(101) face of α-cristobalite (SiO<sub>2</sub>) bearing 4.9 single silanols (≡Si–OH) per square nanometre, reaction Y-O-H* + SiCl4 → Y-O-SiCl3* + HCl (next cycle's ligand exchange; following O-H* + YCp3 → O-Y(C5H5)2* + CpH and then O-Y(C5H5)2* + H2O → O-Y(C5H5)(OH)* + CpH and then O-Y(C5H5)(OH)* + H2O → O-Y(OH)2* + CpH; the grafted Y is bonded to three O and one OH of the surface), slab area 1.63 nm² per cell; transition-state theory on HSE06-D3(BJ)//r2SCAN+rVV10 (remark: r2SCAN+rVV10 missed its lab check on barriers; a barrierless path may exist; a higher saddle may lie on the way; a surface group had already gained or lost an atom, unlike in the equation; the starting fragment isn't quite the equation's); log10 of the gas-surface reaction rate per available site (s⁻¹) at a reactant partial pressure of 1 Torr and 200 °C: 4.5; log10 of the gas-surface reaction rate per available site (s⁻¹) at a reactant partial pressure of 1 Torr and 300 °C: 3.8; log10 of the gas-surface reaction rate per available site (s⁻¹) at a reactant partial pressure of 1 Torr and 400 °C: 3.4; log10 k for the surface reaction of the adsorbed reactant (k in s⁻¹, 100 °C): 4.5; log10 k for the surface reaction of the adsorbed reactant (k in s⁻¹, 200 °C): 6.4; log10 k for the surface reaction of the adsorbed reactant (k in s⁻¹, 300 °C): 7.6
H-covered Ge(111) with one adatom bound to each topmost Ge, etch step (*Ge)SiHCl2 + HF(g) → *GeH + SiHCl2F(g) (HF breaking the last Si-Ge back bond), supercell cross-section 1.25 nm²; transition-state theory on HSE06-D3(BJ)//r2SCAN+rVV10 (remark: r2SCAN+rVV10 missed its lab check on barriers); log10 of the forward rate per vacant site (s⁻¹) from the gas at a reactant partial pressure of 1 Torr and 25 °C: -20.7; log10 of the forward rate per vacant site (s⁻¹) from the gas at a reactant partial pressure of 1 Torr and 250 °C: -10.6; log10 of the forward rate per vacant site (s⁻¹) from the gas at a reactant partial pressure of 1 Torr and 600 °C: -5.2; log₁₀ of the surface reaction rate constant k (s⁻¹) from the adsorbed state at 25 °C: -14.4; log₁₀ of the surface reaction rate constant k (s⁻¹) from the adsorbed state at 250 °C: -3.3
(2×1)-reconstructed Si(100) surface with each dimer atom capped by a single F, etch step (*Si)2(*SiF)SiF + CF3(g) → (*Si)(*SiF)SiF(CF3) + *Si• (CF3• breaking the Si-Si back bond), supercell cross-section 1.18 nm²; transition-state theory on HSE06-D3(BJ)//r2SCAN+rVV10 (remark: this method missed its lab check on barriers; a lower path may exist; for an etchant aimed at that atom, though a free one may go elsewhere; semilocal DFT tends to lower or remove radicals' barriers); log10 of the forward rate per vacant site (s⁻¹) from the gas at a reactant partial pressure of 1 Torr and 25 °C: -6.9; log10 of the forward rate per vacant site (s⁻¹) from the gas at a reactant partial pressure of 1 Torr and 250 °C: -3.3; log10 of the forward rate per vacant site (s⁻¹) from the gas at a reactant partial pressure of 1 Torr and 600 °C: -1.2; log₁₀ of the surface reaction rate constant k (s⁻¹) from the adsorbed state at 25 °C: 1.7; log₁₀ of the surface reaction rate constant k (s⁻¹) from the adsorbed state at 250 °C: 6.0
otherwise H-covered 2×1 surface of 3C-SiC(001), reaction SiCl4(g) → SiCl3* + Cl* (dissociative adsorption) at the two atoms of one dimer (bare Si and bare Si), periodic surface cell, 1.52 nm²; transition-state theory on RPBE//r2SCAN+rVV10 (remark: r2SCAN+rVV10 missed its lab check on barriers); log10 of the rate in s⁻¹ per unoccupied site for gas-phase reactant at 1 Torr crossing the barrier at 1100 °C: -1.2; log10 of the rate in s⁻¹ per unoccupied site for gas-phase reactant at 1 Torr crossing the barrier at 1350 °C: -0.7; log10 of the rate in s⁻¹ per unoccupied site for gas-phase reactant at 1 Torr crossing the barrier at 1600 °C: -0.3
adsorbate-free GaAs(001) with the c(4×4)α structure, reaction H2O(g) → OH* + H* (dissociative adsorption; OH goes to the Ga atom and H to the As atom) at the two atoms of one dimer (bare Ga and bare As), site: central dimer of a block, cell area: 1.28 nm²; transition-state theory on r2SCAN+rVV10 (remark: this method missed its lab check on barriers); log10 of the rate in s⁻¹ per unoccupied site for gas-phase reactant at 1 Torr crossing the barrier at 400 °C: -1.7; log10 of the rate in s⁻¹ per unoccupied site for gas-phase reactant at 1 Torr crossing the barrier at 550 °C: -0.9; log10 of the rate in s⁻¹ per unoccupied site for gas-phase reactant at 1 Torr crossing the barrier at 700 °C: -0.3; log10 k (s⁻¹) for barrier crossing from the adsorbed state, 400 °C: 3.0; log10 k (s⁻¹) for barrier crossing from the adsorbed state, 550 °C: 4.7; log10 k (s⁻¹) for barrier crossing from the adsorbed state, 700 °C: 5.8
F/NH-terminated β-Si<sub>3</sub>N<sub>4</sub>(0001) (6.0 F/nm², 6.0 NH/nm²), ligand transfer F* + HBr → Br* + HF, which hands Br to a top Si atom (originally bonded to 3 N and 1 F), 1.50 nm^2 surface supercell; transition-state theory on HSE06-D3(BJ)//r2SCAN+rVV10 (remark: r2SCAN+rVV10 missed its lab check on barriers); base-10 logarithm of the forward rate per unoccupied site in s⁻¹, from the gas at 1 Torr, 150 °C: -20.5; base-10 logarithm of the forward rate per unoccupied site in s⁻¹, from the gas at 1 Torr, 250 °C: -16.1; base-10 logarithm of the forward rate per unoccupied site in s⁻¹, from the gas at 1 Torr, 350 °C: -13.1; log10 k (k in s⁻¹) at 150 °C, starting from the adsorbed state: -14.2; log10 k (k in s⁻¹) at 250 °C, starting from the adsorbed state: -9.4; log10 k (k in s⁻¹) at 350 °C, starting from the adsorbed state: -6.0